r2SCAN+rVV10 predicts that tricarbonyl(1,3-cyclohexadiene)ruthenium adsorbed on a full inhibitor layer of 3-hexyne (bound by hexyne → C6H9* + ½ H2; 3.2 per nm²), less one molecule per cell, on clean (0001) facet of Ru (in-plane cell area 1.57 nm²) (remark: it binds more strongly between the inhibitors) has a closest H···H contact between the adsorbed molecule and the inhibitor layer of 2.01 Å, a vertical distance of the precursor's Ru above the undisturbed layer's highest heavy atom of 2.7 Å and a sum of the Bader net atomic charges over the adsorbed molecule of -0.01 e.